DFT results

Task: estimate the r2SCAN+U result for SrGeVO5 [C2/c].
Answer: volume 12.5 Å³ per atom